First-principles data

The (001) surface of Mg8AuAl2 (space group Immm) (14.3 Å film) was studied in GGA-PBEsol, where its E_vac − EF equals 3.97 eV.